cubic LaPt (Fm3̄m), (110) surface, slab thickness = 8.4 Å | vdW-DF-cx | vacuum work function 3.45 eV
orthorhombic Mg₃In₂Ga (Cmmm), (010) surface, slab thickness = 6.8 Å | DFT (PBEsol) | vacuum work function 3.95 eV
hexagonal V₄ZnC₂S (P6̄m2), (112̄0) surface, slab thickness = 7.5 Å | hybrid DFT (HSE06) | vacuum work function 3.98 eV
tetragonal TaNb₂Mn₃ (P4/mmm), (110) surface, slab thickness = 8.6 Å | DFT (r2SCAN) | vacuum work function 4.64 eV
RhCu5 (P4/mmm), (110) surface, 11.0 Å film | hybrid DFT (HSE06) | vacuum work function 4.62 eV
tetragonal TaNi₂Al₃ (P4/mmm), (110) surface, slab thickness = 4.0 Å | DFT (PBEsol) | vacuum work function 4.47 eV
Y3Co (Pnma), (001) surface, 12.3 Å film | DFT (r2SCAN) | vacuum work function 3.34 eV
Pd₃AuSn, slab model of the (001) surface, ~9 Å thick, indexed on the ordered crystal's axes, outermost Sn replaced by In | HISS | vacuum work function 4.88 eV
tetragonal Sc₄ZrNi₅ (P4/mmm), (101) surface, slab thickness = 6.1 Å | DFT (PBEsol) | vacuum work function 3.84 eV
beta1-trinickel silicide, (311) surface, slab thickness = 7.3 Å | r2SCAN+rVV10 | vacuum work function 4.76 eV
Ta₅Nb₄Pt, slab model of the (110) surface, roughly 9 Å in thickness, a {110} face of the cubic parent, outermost niobium substituted with hafnium | DFT (PBEsol) | vacuum work function 4.53 eV
Co₂PtNi₃Al₆, slab model of the (100) surface, ~12 Å thick ({102} of the parent tetragonal lattice), outermost Co replaced by Cu | HSE12 (remark: doubtful) | vacuum work function 4.75 eV
Pd5AgZn4 (P4/mmm), (110) surface, 8.2 Å film | hybrid DFT (HSE06) | vacuum work function 4.42 eV
rhombohedral HfTa₂NbC₄ (R3m), (112̄0) surface, slab thickness = 6.3 Å | DFT (PBEsol) | vacuum work function 4.07 eV
OsAl, (110) film, about 11 Å thick | DFT (PBEsol) | vacuum work function 5.01 eV
tetragonal Y₅Te (P4/mmm), (110) surface, slab thickness = 10.7 Å | r2SCAN+D3(BJ) | vacuum work function 2.96 eV
hexagonal cobalt metal (P6/mmm), (101̄1) surface, slab thickness = 9.8 Å | DFT (r2SCAN) | vacuum work function 4.84 eV; vs expt.: Co (phase not stated): work function 5 eV (clean surface in vacuum)
SrIrIn₂, slab model of the (001) surface, ca. 8 Å thick | rMS-RPBEl | vacuum work function 3.56 eV
orthorhombic Zr₃Ga₅ (Cmcm), (100) surface, slab thickness = 8.8 Å | hybrid DFT (HSE06) | vacuum work function 3.92 eV
monoclinic Rh₄Co (C2/m), (001) surface, slab thickness = 5.6 Å | SOGGA (remark: doubtful) | vacuum work function 4.92 eV
rhombohedral Pd₂AuSn₄ (R3̄m), (101̄1) surface, slab thickness = 3.7 Å | DFT (r2SCAN) | vacuum work function 4.36 eV
RuCo4Si5 (P4/mmm), (101) surface, 11.1 Å film | DFT (PBEsol) | vacuum work function 4.86 eV
tetragonal TiMo₂Ga₂ (P4/mbm), (100) surface, slab thickness = 10.0 Å | hybrid DFT (HSE06) | vacuum work function 4.18 eV
monoclinic Ba₃LaS₄ (P2/c), (010) surface, slab thickness = 8.7 Å | HISS | vacuum work function 1.50 eV